DFT results

| crystal | symmetry | theory | cell volume per atom [Å³/atom] |
|---|---|---|---|
| orthorhombic MoTi4B2 | #65 | r²SCAN | 13.1 |
| GaV2N MAX phase | - | r²SCAN | 11.7 |
| trigonal Cd2Ca2N | #164 | GGA-PBE | 23.3 |
| monoclinic metaarsenious acid (HAsO2) | #7 | r²SCAN | 13.5 |
| orthorhombic PdKH2 | #63 | r2SCAN+rVV10 | 16.4 |
| cubic InCsF3 | #225 | r2SCAN+rVV10 | 20.2 |
| tetragonal Ni4Ba3P4H2 | #99 | r²SCAN | 18.4 |
| trigonal In2ZnSeS2 | #156 | r2SCAN+rVV10 | 25.4 |